Q: What does a mean-field microkinetic model on r2SCAN+rVV10//rev-vdW-DF2 (worse than guessing on published processes) give for the Ru(butadiene)(ethylbenzene)/H2O thermal ALD process for Ru on Ru(0001) (doses: 10 Pa for 2 s then 100 Pa for 10 s, with 5 s purges, PhEt: ethylbenzene) (remark: this model missed its lab check; the precursor already loosens a ligand as it lands; the model has no sink for the precursor's carbon, so any that stays limits growth; no growth of Ru, with solid C favoured; that may be false, as this functional puts deposition too far uphill)?
A: The net growth per cycle of ruthenium at a deposition temperature of 300 °C is 0.11 atoms/nm².

Task: estimate the PBEsol result for the band of the O-H stretch of weakly hydrogen-bonded OH bonded to Si (one mode per cell) at the reacting site before the step Hf-O-H* + SiMe3(NMe2) → Hf-O-SiMe3* + HNMe2 (earlier: HfCl4 binds at O-H and loses Cl as HCl, then H2O replaces the grafted group's Cl with OH, releasing HCl (three times)) on α-cristobalite SiO2(101) with 4.9 single silanols per nm² (1.6 nm² cell) (remark: not checked against measurements).
Answer: infrared band strength per cell for out-of-plane polarisation 13 km/mol

Task: estimate the HSE06 on r2SCAN geometries result for sodium on the zinc sublattice at the Se-core 30° Shockley partial dislocation in ZnSe (zinc monoselenide) (F-43m) (Burgers vector 1/6⟨112⟩, line direction ⟨110⟩, glide plane (111), lowest-energy core found, one defect per 16.0 Å of line) (remark: the same calculation in r2SCAN missed its lab check in Si; the core shifts or is rebuilt, so it depends on the defects' spacing; includes the potential of a charged line, which depends on the cell).
Answer: binding energy to the dislocation (positive = attractive) at a Fermi level 1.03 eV above the VBM 1.14 eV and binding energy to the dislocation (positive = attractive) at a Fermi level 2.31 eV above the VBM 0.14 eV

Task: estimate the r2SCAN on HSE06 geometries result for Sc on Zr's site next to Ta on Zr's site in monoclinic ZrO2 (P21/c) (charge -1, spin 1/2, about C1 symmetry, nucleus: O with 1 Ta at 2.17 Å and 3 Zr at 2.17 to 2.28 Å, 2.17 Å from the atom with the most spin).
Answer: ¹⁷O nuclear quadrupole coupling e²Qq/h -1.00 MHz and net unpaired spin inside the atomic Voronoi polyhedron 0.032 electrons

Task: estimate the r2SCAN+rVV10 result for the etch step (*N)(*O)2SiF + H2O(g) → (*O)2SiF(OH) + *NH (H2O breaking the Si-N back bond) on a-Si2N2O with coverages of 1.7 nm⁻² for NH2, 3.4 nm⁻² for OH and 3.4 nm⁻² for NH (at the Si initially bonded to F (1.59 Å), O (1.62 Å), O (1.62 Å) and N (1.70 Å), breaking its 1.70 Å bond, 1.18 nm² cell) (remark: one patch of a glass that a learned potential made; one site of one small amorphous model; the surface is metastable, as it has a lower form).
Answer: zero-point energy term ΔZPE in the reaction barrier from the adsorbed state -0.11 eV, transition-state ZPVE relative to that of the separated reactants 0.00 eV and zero-point energy correction to the adsorption energy prior to reaction 0.11 eV

Q: What does optB88-vdW//rev-vdW-DF2 give for the reaction Ir(EtCp)(chd)* → Ir(chd)* + (EtCp)* on Ir(111) precovered with 5.0 O per nm² (1.61 nm² cell, chd: 1,3-cyclohexadiene) (remark: the same calculation in rev-vdW-DF2 missed its lab check on clean surfaces' barriers; an adsorbed state may be short-lived; DFT didn't follow the whole path)?
A: The activation barrier relative to the adsorbed reactant is 0.96 eV.

Q: What does PBEsol ΔSCF on r2SCAN+rVV10 geometries give for a C atom (bonded to 3 H and C; one of 2 alike) of intact adsorbed acetylacetone (enol) on bare amorphous Al2O3 (coverage 0.90 per nm²) (remark: not checked against measurements; one small patch, and a learned potential made the glass; at best metastable, as a reacted form is lower)?
A: The ΔBE(C 1s) relative to the C bonded to 3 H and C in gaseous acacH, average of 2 such atoms is -0.24 eV.

Task: estimate the rev-vdW-DF2 result for the band of the antisymmetric Rh-N stretch of N bonded to two C and two Rh (mixed with the skeletal bend at N bonded to two C and two Rh; one mode per cell) at the reacting site after the step SiMe3(NMe2) → SiMe3* + NMe2* on bare Rh(111) (1.0 nm² cell) (remark: the product may have lower forms).
Answer: average interatomic distance in the bonds that stretch 2.102 Å